Within HSE06@PBE, Al3BN4 (P-6m2) is found to have a theoretical band gap of 3.26 eV.

Within HSE03, rhombohedral Ga4AlP5 (R3m) is found to have a theoretical band gap of 2.07 eV.

Experiment gives bulk AgBr (NaCl structure, Fm-3m) a band gap of 2.68 eV (indirect, at low temperature). wurtzite AgBr(11-20) surface (17.4 Å film) was studied in PBE0+D3(BJ), where its theoretical band gap equals 3.34 eV.

Within DFT (r2SCAN), the (010) surface of Al4As3Sb (Cm) (10.3 Å film) is found to have a theoretical band gap of 1.02 eV.

Within hybrid DFT (HSE06), a (010) slab of SrCl2 (about 13 Å thick, with Br for the outermost Cl) is found to have a theoretical band gap of 5.76 eV.

Experimentally, bulk AlZr (Cmcm) has a band gap of 0 eV (metallic, no gap). Within DFT (PBE), hexagonal AlZr(11-20) surface (P-6m2) (6.1 Å film) is found to have a theoretical band gap of 0.00 eV.

trigonal TiWC (P3m1) was studied in DFT-LDA, where its theoretical band gap equals 0.00 eV.

The (001) surface of Ge6Si (C2/m) (9.2 Å film, hydrogen-capped) was studied in PBE0@PBE, where its theoretical band gap equals 2.01 eV.

trigonal CaCd2As2(11-20) surface (P-3m1) (6.7 Å film) was studied in HSE06@PBE, where its theoretical band gap equals 0.70 eV.

Within hybrid DFT (HSE06), monoclinic NaAgLi2H8N4 (C2) is found to have a theoretical band gap of 3.60 eV.

Measurements on bulk Bi2Se3 (tetradymite, R-3m) find a band gap of 0.27 eV (298 K). Within HSE06@PBE, orthorhombic Bi2Se3(010) surface (Pnma) (6.2 Å film) is found to have a theoretical band gap of 1.72 eV.

A two-dimensional crystal of monoclinic Sb6SSe2Te6 (Cm) (2 layers) was studied in HSE06@PBE, where its theoretical band gap equals 0.67 eV.

Within hybrid DFT (HSE06), trigonal In2AlAs3(11-20) surface (P3m1) (6.4 Å film) is found to have a theoretical band gap of 1.10 eV.

Experimentally, PbS (Fm-3m) has a band gap of 0.41 eV (cubic, 298 K). Within DFT-LDA, galena (PbS) (Fm-3m) is found to have a theoretical band gap of 0.18 eV.

Within hybrid DFT (HSE06), monoclinic La2YScO6(010) surface (Cm) (5.6 Å film) is found to have a theoretical band gap of 3.55 eV.

orthorhombic TiNbO4 (Cmmm) was studied in LAK, where its theoretical band gap equals 0.00 eV.